DFT results

1. (11-20)-oriented ScVB4 surface (P6/mmm, #191), 7.6 Å slab: r2SCAN meta-GGA theoretical bandgap 0.00 eV
2. Nb4N5 (I4/m, #87), oxygen dopant on a nitrogen site (5-fold site), substitution level 1/20: r2SCAN meta-GGA lattice parameter along the a axis 6.883 Å, c 4.287 Å, mean distance between the dopant and its 5 nearest neighbours 2.269 Å, relative change in volume per atom 0.266 %
3. TaPt2Ni (Pmmn), (100) surface, 4.4 Å film: r2SCAN meta-GGA average nearest-neighbour interatomic distance 2.543 Å, z_max − z_min of the slab's atomic positions 2.345 Å, minimum interatomic distance 2.506 Å
4. Pd2Sn (Pnma), Co substituting for Sn, 1 in 8: DFT (PBEsol) lattice parameter along the a axis 5.603 Å, unit cell dimension b 4.226 Å, c 8.137 Å, mean distance between the dopant and its 10 nearest neighbours 2.709 Å, relative change in volume per atom -2.293 %
5. (101)-oriented Ag2Cu5 surface (I4/mmm, #139), 8.2 Å slab: HSE06 hybrid DFT electron work function 4.21 eV
6. (100)-oriented ZrIn2Al surface (I4/mmm, #139), 4.1 Å slab: DFT (PBEsol) surface formation energy 1.41 J/m2
7. Ag3BiSe4 (I-42m, #121), magnesium dopant on a silver site (site 1 of 2), substitution level 1/12: optPBE-vdW density of states N(E) averaged over approximately EF ± 0.4 eV 0.567 states/eV per atom
8. IrRhZnSi (F-43m), (110) surface, 10.4 Å film: r2SCAN meta-GGA density of states N(E) averaged over approximately EF ± 0.2 eV 0.362 states/eV per atom